{"compound": "Ge2 S1 Te1", "space_group": "Cm", "system": "+2.4% [100] uniaxial strain, lateral dimensions fixed", "method": "GGA-PBE", "remark": "doubtful", "hole conductivity effective mass (directional harmonic mean) [mₑ]": 0.325}
{"compound": "Ga2 In6 S1 Te7", "space_group": "Amm2", "method": "r2SCAN meta-GGA", "remark": "doubtful: the gap is so narrow that the bands may be inverted", "hole conductivity effective mass (directional harmonic mean) [mₑ]": 0.357}
{"compound": "Zn8S5Se3", "space_group": "P3m1", "system": "+2% biaxial strain in the (0001) plane", "method": "r2SCAN meta-GGA", "hole conductivity effective mass (directional harmonic mean) [mₑ]": 0.467, "elastic strain energy [meV per atom]": 7.144, "mean in-plane normal stress in the tension-positive convention [GPa]": 2.781}
{"compound": "AlBN2", "space_group": "P3m1", "system": "+3% biaxial strain in the (0001) plane", "method": "GLLB-SC", "hole conductivity effective mass (directional harmonic mean) [mₑ]": 0.779}